Calculated properties

rev-vdW-DF2 on r2SCAN+rVV10 geometries run on one Na atom on free-standing graphene with a divacancy whose 4 rim atoms each carry one H (remark: not checked against measurements) finished: penetration barrier through the sheet from the landing site = 1.90 eV
r2SCAN+rVV10 run on Ag adatom on freestanding h-BN monolayer with a B vacancy, biaxially stretched by 2% (remark: not checked against measurements; assumes that the spin changes freely; leaving the opening costs more) finished: penetration barrier through the sheet from the landing site = 1.21 eV
r2SCAN+rVV10 run on Re adatom on free-standing monovacancy graphene (one C atom missing) (remark: not checked against measurements; assumes that the spin changes freely; leaving the opening costs more) finished: penetration barrier through the sheet from the landing site = 3.68 eV
HSE06+rVV10 on r2SCAN+rVV10 geometries run on one W atom on defect-free freestanding single-layer 1T-PtS2 (remark: not checked against measurements; assumes that the spin changes freely) finished: penetration barrier through the sheet from the landing site = 1.95 eV
HSE06+rVV10 on r2SCAN+rVV10 geometries run on single Au atom on freestanding graphene with a divacancy whose 4 edge carbons each bind a single H (remark: not checked against measurements) finished: penetration barrier through the sheet from the landing site = 2.22 eV
rev-vdW-DF2 on r2SCAN+rVV10 geometries run on one Cs atom on free-standing monolayer 1H-MoS2 with one Mo vacancy (remark: not checked against measurements) finished: penetration barrier through the sheet from the landing site = 5.42 eV
RPBE on r2SCAN+rVV10 geometries run on one yttrium atom on an unsupported 1H-MoTe2 monolayer with a pair of tellurium vacancies stacked directly above one another in the two faces (remark: not checked against measurements; a trap on the path costs more to leave; leaving the opening costs more) finished: penetration barrier through the sheet from the landing site = 0.95 eV
RPBE on r2SCAN+rVV10 geometries run on one Li atom on free-standing monolayer 1H-WSe2 with two neighbouring empty Se columns (remark: not checked against measurements; assumes that the spin changes freely) finished: penetration barrier through the sheet from the landing site = 1.31 eV
rev-vdW-DF2 on r2SCAN+rVV10 geometries run on isolated K atom on defective free-standing ML 1T-TiS2 (one V_S, upper S sublayer) (remark: not checked against measurements) finished: top-to-bottom penetration barrier (Eb) from the as-landed adsorbed state = 4.38 eV, energy barrier for penetration through the sheet from below, measured from the landing site = 4.35 eV
r2SCAN+rVV10 run on one Ru adatom on free-standing monolayer 1H-MoS2 carrying a columnar O double substitution of S (remark: not checked against measurements; assumes that the spin changes freely) finished: penetration barrier through the sheet from the landing site = 2.67 eV
rev-vdW-DF2 on r2SCAN+rVV10 geometries run on single aluminum adatom on a suspended pristine graphene membrane (remark: not checked against measurements) finished: penetration barrier through the sheet from the landing site = 8.41 eV
HSE06+rVV10 on r2SCAN+rVV10 geometries run on single Sb atom on S-deficient freestanding monolayer 1H-MoS2, two neighbouring S atoms removed from the top surface (remark: not checked against measurements) finished: top-to-bottom penetration barrier (Eb) from the as-landed adsorbed state = 6.42 eV, energy barrier for penetration through the sheet from below, measured from the landing site = 3.42 eV
r2SCAN+rVV10 run on one Re atom on free-standing monolayer 1H-MoS2 with one Mo vacancy (remark: not checked against measurements; the atom falls into the opening, which then holds it; leaving the opening costs more) finished: penetration barrier through the sheet from the landing site = 0.00 eV
RPBE on r2SCAN+rVV10 geometries run on isolated Ca atom on suspended single-layer h-BN with a V_B defect whose 3 nearest-neighbour atoms are replaced by O (remark: not checked against measurements) finished: penetration barrier through the sheet from the landing site = 2.45 eV
r2SCAN+rVV10 run on one Au atom on an unsupported 1H-MoS2 monolayer in which a single Mo is replaced with Re (remark: not checked against measurements) finished: penetration barrier through the sheet from the landing site = 5.34 eV
r2SCAN+rVV10 run on single Ru atom on freestanding graphene with a divacancy whose 4 edge carbons each bind a single H (remark: not checked against measurements; a trap on the path costs more to leave; leaving the opening costs more) finished: penetration barrier through the sheet from the landing site = 0.17 eV